low-cristobalite SiO2(101) with 4.9 single silanol groups per square nanometre, reaction O-AlMe(OiPr)* → O-AlHMe* + Me2C=O (β-hydride elimination; following O-H* + AlMe2(OiPr) → O-AlMe(OiPr)* + CH4; the grafted Al is bonded to one O and one OH of the surface), surface supercell of 1.63 nm² by r2SCAN+rVV10 -> TS distance between the Al and H atoms that become bonded 1.65 Å, d(C–H) at the TS (bond cleaved) 2.03 Å, d(Al–O) at the TS (bond cleaved) 1.87 Å, lower bound on the imaginary mode frequency at the first-order saddle point 292 cm^-1